DFT results

## Ga2MoNb2 (space group P4/mbm)
PBEsol results
volume: 16 Å³ per atom

## D024 Pd3Ti (space group P6_3/mmc), As substitutional on Ti (site 2 of 2), substituted fraction x = 1/12
PBEsol results
substitution energy: 1.9 eV

## Li2HfCl6 (space group R-3), sheet, 2 layers
rVV10 results
cleavage energy: 0.2 J/m²

## Li2O (lithium oxide), film, in (311) orientation,, around 14 angstroms thick, outermost lithium swapped out for copper
HSE06 results
electron affinity: 1.0 eV

## HgCdSSe (space group P3m1)
r2SCAN results
remark: doubtful: the gap is so narrow that the bands may be inverted
hole mass (harmonic mean over directions): 0.088 m_e

## TiZrN (space group C2/m), (001) facet, 4.9 Å thin film
vdW-DF-C09 results
remark: doubtful: it includes the strain energy of another functional's geometry
surface energy: 2.3 J/m²

## Be2STe (space group I-42d), As substituting for S, 1 in 8
r2SCAN results
calculated widest gap near the Fermi level: 2.003 eV
calculated gap between filled and empty levels: 0.000 eV

## Ti5Te4 (space group I4/m), Co substitutional on Ti (7-fold site), substituted fraction x = 1/15
optPBE-vdW results
density of states within about 0.4 eV of the Fermi level: 1.010 states/eV per atom

## Ru6NbHf5 (space group Immm), neutral Hf vacancy defect (site 2 of 3), simulation box of 24 atoms
r2SCAN results
mean outward shift of the defect site's first shell of neighbours: 0.049 Å
largest shift of a host atom: 0.124 Å

## SnPb3S2Se2 (space group P4/mmm), (110) facet, 6.0 Å thin film
r2SCAN results
ionization energy: 4.5 eV

## AlB2-type magnesium diboride (space group P6/mmm), Ti substitutional on Mg, substituted fraction x = 1/8
r2SCAN results
substitution energy: -2.2 eV

## Ni17Si (space group P-6m2), far pair
EV93 results
density of states within about 0.4 eV of the Fermi level: 1.446 states/eV per atom
spin polarisation near the Fermi level: -64.19 %
net spin moment of the cell: 17.89 μB
largest spin moment on one atom: 0.668 μB